Computed values

We ran HSE06 on r2SCAN geometries on an O atom (bonded to 1 In, 1 Ga and 1 Zn; 2.89 Å from the defect) at interstitial H (charge -1; as a hydroxyl; nearest metals Ga at 2.4 Å, Ga at 2.5 Å, Zn at 2.5 Å, Zn at 2.7 Å and In at 2.9 Å) in low-density a-InGaZnO4 (ρ = 5.53 g/cm³) (remark: such values missed their lab check; a learned potential made the glass; metals trap two of the electrons, and in HSE06 such forms are almost never as stable as charge +1; includes a lasting rearrangement of the glass) and found that its ¹⁷O NMR quadrupolar coupling parameter C_Q is 4.24 MHz.